1. P4mm BaTiO3(001) slab between two SrO-terminated SrRuO3(001) electrodes held at the same potential, 17 cation planes thick, ending in TiO2, at -2% biaxial strain, cubic perovskite SrRuO3 strained to fit the film, abrupt single-domain model: RPBE on r2SCAN+rVV10 geometries (remark: the same calculation in HSE06 missed its lab check; sensitive to spin; a band edge is near the Fermi level in r2SCAN+rVV10, so carriers may spill into the film) electron Schottky barrier height with polarization pointing away from the interface 1.13 eV, φ_Bn at the interface where P points from the film into the electrode -0.01 eV, E_F − E_V at the interface that the polarisation points away from 0.81 eV, p-type SBH (polarization into the interface) 1.94 eV
2. short-circuited W(110)/Hf0.5Zr0.5O2(001)/W(110) capacitor with a polar Pca2_1 film, 8 cation planes thick, ordered alloy, bcc W strained to fit the film, abrupt single-domain model, polarization counted from cubic fluorite, with 1/2 O removed and 1/2 N added for each outermost cation at its top interface, polarized away from the top interface: PBEsol on r2SCAN+rVV10 geometries (remark: the same calculation in HSE06 missed its lab check) electron Schottky barrier height with polarization pointing away from the interface 1.43 eV, φ_Bn at the interface where P points from the film into the electrode 1.62 eV, E_F − E_V at the interface that the polarisation points away from 2.63 eV, p-type SBH (polarization into the interface) 2.43 eV
3. a shorted capacitor of tetragonal (P4mm) PbTiO3 (001) between SrO-ended SrRuO3(001) electrodes, 17 cation planes thick, ending in TiO2, cubic perovskite SrRuO3 strained to fit the film, abrupt single-domain model, with Zr in place of all the outermost cations at its top interface, polarized away from the top interface: r2SCAN+rVV10 (remark: the same calculation in HSE06 missed its lab check; sensitive to spin; carriers spilled into the film in r2SCAN+rVV10, so barriers and fields reflect a pinned band edge, not the interface) electron Schottky barrier height with polarization pointing away from the interface 0.99 eV, φ_Bn at the interface where P points from the film into the electrode -0.36 eV, E_F − E_V at the interface that the polarisation points away from 0.99 eV, p-type SBH (polarization into the interface) 2.34 eV
4. short-circuited Ru(0001)/Hf0.5Zr0.5O2(111)/Ru(0001) capacitor with a polar Pca2_1 film, 6 cation planes thick, ordered alloy, hcp Ru strained to fit the film, abrupt single-domain model, polarization counted from cubic fluorite, with 1/2 O added for each outermost cation at its top interface, polarized toward the top interface: LDA on r2SCAN+rVV10 geometries (remark: the same calculation in HSE06 missed its lab check) electron Schottky barrier height with polarization pointing away from the interface 1.57 eV, φ_Bn at the interface where P points from the film into the electrode 2.06 eV, E_F − E_V at the interface that the polarisation points away from 2.41 eV, p-type SBH (polarization into the interface) 1.93 eV
5. short-circuited Mo(110)/Hf0.5Zr0.5O2(001)/Mo(110) capacitor with a polar Pca2_1 film, 8 cation planes thick, ordered alloy, bcc Mo strained to fit the film, abrupt single-domain model, polarization counted from cubic fluorite, with 1/2 F added for each outermost cation at its top interface, polarized away from the top interface: PBEsol on r2SCAN+rVV10 geometries (remark: the same calculation in HSE06 missed its lab check) electron Schottky barrier height with polarization pointing away from the interface 1.18 eV, φ_Bn at the interface where P points from the film into the electrode 1.29 eV, E_F − E_V at the interface that the polarisation points away from 2.85 eV, p-type SBH (polarization into the interface) 2.74 eV
6. tetragonal P4mm BaTiO3(001) ferroelectric capacitor with Pt(001) electrodes under short-circuit boundary conditions, 13 cation planes thick, ending in TiO2, fcc Pt strained to fit the film, abrupt single-domain model: spin-polarized r2SCAN+rVV10 on geometries relaxed without spin (remark: the same calculation in HSE06 missed its lab check; carriers spilled into the film in r2SCAN+rVV10, so barriers and fields reflect a pinned band edge, not the interface) electron Schottky barrier height with polarization pointing away from the interface 0.24 eV, φ_Bn at the interface where P points from the film into the electrode -0.29 eV, E_F − E_V at the interface that the polarisation points away from 1.97 eV, p-type SBH (polarization into the interface) 2.50 eV
7. a shorted capacitor of polar (Pca21) Hf0.5Zr0.5O2 (001) between Si-ended CoSi2(001) electrodes, 8 cation planes thick, ordered alloy, fluorite-type CoSi2 strained to fit the film, abrupt single-domain model, polarization counted from cubic fluorite, with 1 O removed for each outermost cation at its top interface, polarized away from the top interface: LDA on r2SCAN+rVV10 geometries (remark: the same calculation in HSE06 missed its lab check; the electrode is strained by up to 5.1%) electron Schottky barrier height with polarization pointing away from the interface 1.22 eV, φ_Bn at the interface where P points from the film into the electrode 1.24 eV, E_F − E_V at the interface that the polarisation points away from 2.77 eV, p-type SBH (polarization into the interface) 2.75 eV
8. wurtzite Al0.86Sc0.14N(0001) capacitor with short-circuited Mo(111) electrodes, 8 cation planes thick, ordered alloy with zigzag chains of the rarer cation, bcc Mo strained to fit the film, abrupt single-domain model: TASK on r2SCAN+rVV10 geometries (remark: the same calculation in HSE06 missed its lab check; the electrode is strained by up to 5.8%) electron Schottky barrier height with polarization pointing away from the interface 2.06 eV, φ_Bn at the interface where P points from the film into the electrode 1.78 eV, E_F − E_V at the interface that the polarisation points away from 2.47 eV, p-type SBH (polarization into the interface) 2.75 eV
9. short-circuited NiSi2/o-HfO2/NiSi2 heterostructure (polar Pca2_1 phase, Ni-terminated electrodes, all layers (001)-oriented), 8 cation planes thick, fluorite-type NiSi2 strained to fit the film, abrupt single-domain model, polarization counted from cubic fluorite: PBEsol on r2SCAN+rVV10 geometries (remark: the same calculation in HSE06 missed its lab check; the electrode is strained by up to 6.7%) electron Schottky barrier height with polarization pointing away from the interface 2.52 eV, φ_Bn at the interface where P points from the film into the electrode 2.64 eV, E_F − E_V at the interface that the polarisation points away from 1.88 eV, p-type SBH (polarization into the interface) 1.76 eV
10. short-circuited W(110)/HfO2(001)/W(110) capacitor with a polar Pca2_1 film, 6 cation planes thick, bcc W strained to fit the film, abrupt single-domain model, polarization counted from cubic fluorite: PBEsol on r2SCAN+rVV10 geometries (remark: the same calculation in HSE06 missed its lab check; the film is so thin that its interfaces distort its middle) electron Schottky barrier height with polarization pointing away from the interface 1.63 eV, φ_Bn at the interface where P points from the film into the electrode 1.86 eV, E_F − E_V at the interface that the polarisation points away from 2.81 eV, p-type SBH (polarization into the interface) 2.57 eV
11. NiAl(001)/BaTiO3(001)/NiAl(001) capacitor (P4mm film, Ni-terminated electrodes) under short-circuit boundary conditions, 17 cation planes thick, ending in TiO2, CsCl-type NiAl strained to fit the film, abrupt single-domain model: RPBE on r2SCAN+rVV10 geometries (remark: the same calculation in HSE06 missed its lab check; carriers spilled into the film in r2SCAN+rVV10, so barriers and fields reflect a pinned band edge, not the interface) electron Schottky barrier height with polarization pointing away from the interface 0.07 eV, φ_Bn at the interface where P points from the film into the electrode -0.26 eV, E_F − E_V at the interface that the polarisation points away from 1.83 eV, p-type SBH (polarization into the interface) 2.16 eV
12. shorted thin-film capacitor of wurtzite-structured AlN(0001) with N-terminated HfN(111) as top and bottom electrodes, 8 cation planes thick, rock-salt HfN strained to fit the film, abrupt single-domain model: HSE06 band edges on the r2SCAN+rVV10 line-up (remark: this method missed its lab check) electron Schottky barrier height with polarization pointing away from the interface 1.14 eV, φ_Bn at the interface where P points from the film into the electrode 2.79 eV, E_F − E_V at the interface that the polarisation points away from 4.57 eV, p-type SBH (polarization into the interface) 2.92 eV